r2SCAN+rVV10 run on RbTl2InBr4 (P2/m, #10) finished: electrons per atom (filled shells, Rb 4p) = 6.0, band centre from the valence band top (filled shells, Rb 4p) = -10.50 eV, electrons per atom (filled shells, Tl 6s) = 2.0, band centre from the valence band top (filled shells, Tl 6s) = -4.36 eV, electrons per atom (filled shells, Tl 6p) = 0.8, electrons per atom (filled shells, In 5s) = 1.9
DFT-r2SCAN run on HfZrIr2Sb2 (Pm, #6) finished: volume = 21.0 Å³/atom